Calculated properties

wurtzite GaN in P63mc, Ca on Ga's site next to interstitial Ga, charge 0, atom: Ca with 4 N at 2.21 to 2.26 Å, part of the defect
functional: r2SCAN
ground-state Bader charge of Ca: 1.44 e

amorphous-phase GeSe2, reaction Ge-Se + H2O → Ge-OH + H-Se of one molecule with one Ge-Se bond, single typical site: bond length 2.4 Å, Ge under attack with 4 Se neighbors, departing Se with 2 Ge neighbors and a bond angle of 101°
functional: r2SCAN+rVV10
remark: barely checked against measurements; a learned potential made the glass; probably about 0.2 eV too low, to judge by coupled cluster on molecules; the highest of 2 saddles
TS energy (relative to the isolated molecule and bare glass): 0.99 eV
reaction barrier measured from the molecule's most stable state beside the bond: 1.39 eV

4H-SiC, vanadium substituting for silicon complexed with fluorine substituting for carbon, 4H polytype, charge 0, spin 1, on the hexagonal site of Si and the quasi-cubic site of C, about Cs symmetry, nucleus: F with 1 Si at 1.65 Å and 1 V at 1.95 Å, part of the defect, 1.95 Å from the atom with the most spin
functional: DD-PBE0 on HSE06 geometries
remark: rough, as it's sensitive to the k-mesh
isotropic ¹⁹F hyperfine coupling constant: -5.43 MHz
anisotropic hf coupling A_aniso of ¹⁹F (A∥ = A_iso + 2A_aniso): 14.4 MHz

hydroxyl-covered monoclinic ZrO2(-111) with a bridging OH density of 4.5 × 10¹⁴ cm⁻², surface O atom (bonded to H and 2 Zr, and to Co of the adsorbate; donating an H bond to O; 0.3 Å below the adsorbate-free surface's top heavy atom) beside reacted dicobalt hexacarbonyl tert-butylacetylene (rearranged), adsorbed at an areal density of 0.75/nm²
functional: r2SCAN+rVV10
remark: other products may be lower
oxygen–hydrogen bond length: 0.98 Å
minimum bond distance r_min(O–Zr): 2.24 Å
longest O-Zr bond distance: 2.39 Å
surface–adsorbate O–Co bond length: 2.02 Å
H···O distance as donor D in D–H···O: 1.90 Å

gaseous Sn(dmamp)2, name: bis(1-dimethylamino-2-methyl-2-propoxo)tin
functional: binary-encounter-Bethe (BEB) theory on G0W0 levels//ωB97X-D3(BJ)
remark: not checked against measurements
total ionisation cross section σ_ion for 50 eV electrons: 46.4 Å²
total ionisation cross section σ_ion for 70 eV electrons: 49.0 Å²
total ionisation cross section σ_ion for 100 eV electrons: 47.5 Å²
total ionisation cross section σ_ion for 200 eV electrons: 37.5 Å²
total ionisation cross section σ_ion for 500 eV electrons: 22.0 Å²
total ionisation cross section σ_ion for 1000 eV electrons: 13.3 Å²

HfO2 in Pca21, W on Hf's site, net spin 1 μB at charge +1 and 2 μB at charge 0
functional: HISS + one-dimensional multiphonon theory with HSE06 coupling
remark: other routes probably dominate; such values missed their lab check badly, and real capture can be far faster
direct non-radiative multiphonon capture cross-section for electrons at 300 K, defect initially in charge state +1: 9.7e-23 cm²

rutile TiO2 in P4_2/mnm, Mg_{Ti}-Al_{Ti}, charge -3, atom: Al with 6 O at 1.87 to 1.95 Å, part of the defect
functional: HSE06 ΔSCF on r2SCAN geometries
remark: such values missed their lab check, which had only other elements
Al 2p core-level binding energy shift relative to substitutional Al on the Ti site in charge state -1: -0.14 eV

β-Si3N4 (0001) with surface densities of 6.0 nm⁻² for NH2 and 6.0 nm⁻² for NH, C atom (in C4H12N2Si; bonded to 2 H and N) of the adsorbed product of the step N-SiH(NMe2)2* + H → N-SiH(NMe2)(NMeCH2)* + H2 (earlier: SiH(NMe2)3 binds at N-H and loses NMe2 as HNMe2), adsorbed at an areal density of 0.67/nm²
functional: r2SCAN ΔSCF on r2SCAN+rVV10 geometries
remark: not checked against measurements; the product may have lower forms; about the mean of a spin-split line
ΔBE_initial(C 1s) vs. C bonded to 3 H and N in SiH(NMe2)3(g): -0.82 eV